Calculated properties

La3N4Nb (space group Pmn21) by DFT-r2SCAN → formation energy -1.42 eV/atom
HfMgN4Zr2 (space group P2/m) by DFT-r2SCAN → states at the Fermi level per eV per atom of its element (Hf 5d) 0.30, states at the Fermi level per eV per atom of its element (Zr 4d) 0.51, states at the Fermi level per eV per atom of its element (N 2p) 0.097
RhPt12Cu3 (space group P4/mmm) by DFT-r2SCAN → plasma frequency 4.94 eV, rms Fermi velocity 3.71 ×10⁵ m/s, resistivity times mean free path 8.48 ×10⁻¹⁶ Ω m², lowest plasma frequency 4.61 eV, highest plasma frequency 5.10 eV, resistivity times mean free path along best axis 7.96 ×10⁻¹⁶ Ω m²
C11H8N2OPbS (space group P-1) by r2SCAN+rVV10 → electrons per atom (filled shells, S 3p) 4.3, band centre from the valence band top (filled shells, S 3p) -2.39 eV
La2MgIn5 (space group I4/mmm) by DFT-r2SCAN → mean Bader basin volume (La) 24.6 Å³, mean Bader basin volume (Mg) 12.0 Å³, mean Bader basin volume (In) 30.7 Å³
Sr2InRuO6 (space group C2/m) by DFT-r2SCAN → bulk over shear modulus 2.79, longitudinal sound speed 6.17 km/s, transverse sound speed 3.04 km/s, mean sound speed 3.41 km/s, Debye temperature 432 K, minimum lattice thermal conductivity 1.2 W/(m K)
ilmenite-type zinc metasilicate by DFT-r2SCAN → elastic constant (C15) 1.8 GPa
AgNbO6U (space group P-31c) by DFT-r2SCAN → hole mass (in the ab plane) 2.3 m_e, hole mass (along c) 3.1 m_e